DFT results

compound  symmetry  system  functional  remark  result
antiferrodistortive strontium titanium oxide  -  Hg_Ti center, μ_tot(q = +1) = 1 μB, μ_tot(q = 0) = 0 μB, q = +1 in a metastable atomic configuration  DD-r2SCAN  one charge is never the lowest (negative U); depends on the cell's size; may include a distortion of the host itself; from an extrapolated curve; such barriers missed their lab check, and real ones can be far lower  classical barrier to hole trapping by the defect in charge state 0, from configuration-coordinate curves 0.03 eV
indium gallium zinc oxide  P2/m  Li_Zn-N_O pair, cation-ordered structure, O site coordinated by 2 Ga + 2 Zn, average distance 2.03 Å, total magnetic moment 1 μB for q = +3 and 2 μB for q = +2, metastable configuration for q = +3  DD-r2SCAN  it has rearranged away from the named sites; one charge is never the lowest (negative U); from an extrapolated curve; such barriers missed their lab check, and real ones can be far lower  E_b,n (classical, CC diagram, q = +3 before capture) 0.66 eV; Marcus-theory energy barrier to electron capture, initial charge +3 0.93 eV; non-radiative hole-capture barrier by Marcus theory, starting from charge state +2 0.22 eV
monoclinic zirconium oxide  -  Au_Zr center, net spin moment: 1 μB for charge -4, 0 μB for charge -5  HISS  it has rearranged away from the named sites; one charge is never the lowest (negative U); an unsure charge correction; such barriers missed their lab check, and real ones can be far lower  E_b,n (classical, CC diagram, q = -4 before capture) 0.00 eV; Marcus-theory energy barrier to electron capture, initial charge -4 0.00 eV
cubic Y2O3  Ia-3  vanadium (V, which isn't a vacancy) on Y's site, on the Y site with 6 O neighbours at a mean 2.28 Å, net spin 1 μB at charge +1 and 2 μB at charge 0  r2SCAN  a real capture probably passes through an excited state; the host also self-traps holes; such barriers missed their lab check, and real ones can be far lower  classical barrier to hole trapping by the defect in charge state 0, from configuration-coordinate curves 0.39 eV; non-radiative hole-capture barrier by Marcus theory, starting from charge state 0 0.31 eV